Calculated properties

At the r2SCAN (VASP) level, He interstitial at the (111) coherent twin boundary in silicon (Si) (Fd-3m) (charge state 0) shows a Q_Bader(He), lowest-energy fault site of -0.1 e, a minimum He–Si separation for the most stable site within the fault of 2.555 Å, a Bader charge of He far from the fault of -0.1 e, a shortest nearest-neighbour distance d(He–Si) at a site remote from the fault of 2.402 Å and a relaxation volume far from the fault of 4.2 Å3. According to r2SCAN+rVV10, one He atom in amorphous Nb2O5 (at one cell's lowest site, centred 2.78 Å from the nearest atom of the undisturbed glass, closest contact He to O 2.81 Å, at rest) (remark: a learned potential made the glass) has a Bader topological charge of He of -0.01 e, a largest atomic displacement u_max (glass atoms only) of 0.03 Å and a deformation energy of the glass of 0.00 eV. At the r2SCAN+rVV10 level, one He atom in amorphous SiO2 (at one cell's lowest site, centred 3.05 Å from the nearest atom of the undisturbed glass, closest contact He to O 3.06 Å, at rest) (remark: a learned potential made the glass) shows a Bader topological charge of He of -0.01 e, a largest atomic displacement u_max (glass atoms only) of 0.01 Å and a deformation energy of the glass of 0.00 eV. According to r2SCAN+rVV10, one He atom in Si4O5N2 in the amorphous state (at rest in the deepest energy well of a single cell, centered 2.92 Å from the closest atom of the undisturbed matrix, with a closest contact of 2.93 Å between He and O) (remark: a learned potential made the glass) has a Bader topological charge of He of -0.01 e, a largest atomic displacement u_max (glass atoms only) of 0.01 Å and a deformation energy of the glass of 0.00 eV.